AuSnBi in #107 (on the lattice of AgSnBi) was studied in r2SCAN+rVV10 (remark: doubtful), where its DOS within ~0.2 eV of EF equals 0.466 states/eV per atom and its mean Fermi velocity ⟨vF⟩ equals 7.836 10⁵ m/s.
TaCo2 in #227 (+1.5% biaxial strain in the (001) plane, other dimensions held) was studied in HISS, where its DOS within ~0.2 eV of EF equals 0.472 states/eV per atom, its spin polarisation of the electronic states near the Fermi level equals 8.32 % and its maximum local spin moment equals 2.063 μ_B.
Within DFT (PBEsol), MnRh2Pt6 in #12 (remark: not the ground state) is found to have a DOS within ~0.2 eV of EF of 1.367 states/eV per atom, a spin polarisation of the electronic states near the Fermi level of 27.36 % and a maximum local spin moment of 3.434 μ_B.
Hf4AuGeC2 in #187 (+3% biaxial strain in the (0001) plane) was studied in rev-vdW-DF2, where its DOS within ~0.2 eV of EF equals 0.476 states/eV per atom.
Within SCAN+rVV10, PdAuAg2In6 in #3 (on the lattice of PdAuAg2Sn6) is found to have a DOS within ~0.2 eV of EF of 0.385 states/eV per atom.
Within DFT (PBEsol), Fe5Zn in #123 is found to have a DOS within ~0.2 eV of EF of 0.960 states/eV per atom, a spin polarisation of the electronic states near the Fermi level of -3.70 %, a maximum local spin moment of 2.269 μ_B, a magneto-crystalline anisotropy energy per atom (positive values indicate an easy axis) of 0.017 meV/atom, a Ku of 0.246 MJ/m³ and an orbital moment of the most magnetic element of 0.051 μ_B.
Within DFT (PBEsol), CdBi2O6 in #12 (remark: doubtful: the average over energy may be far from the value at the Fermi level itself, and can even change the other way) is found to have a DOS within ~0.2 eV of EF of 0.367 states/eV per atom.
hafnium sesquioxide in #12 (+1.5% uniaxial strain along [010]) was studied in vdW-DF3-opt1, where its DOS within ~0.2 eV of EF equals 0.363 states/eV per atom.
Within DFT-LDA, Mg2La2Sb2N in I4/mmm is found to have a DOS within ~0.2 eV of EF of 0.339 states/eV per atom.
Within MGGAC, PtNi3SiGe in #187 is found to have a DOS within ~0.2 eV of EF of 0.563 states/eV per atom.
Within optPBE-vdW, NiAuPd3In in #187 is found to have a DOS within ~0.2 eV of EF of 0.488 states/eV per atom.
Within DFT (PBEsol), tungsten (-1.5% uniaxial strain along [110]) is found to have a DOS within ~0.2 eV of EF of 0.460 states/eV per atom, a mean Fermi velocity ⟨vF⟩ of 8.090 10⁵ m/s, a strain energy per atom of 4.962 meV/atom and a longitudinal stress in uniaxial tension (+) or compression (−) of -6.382 GPa.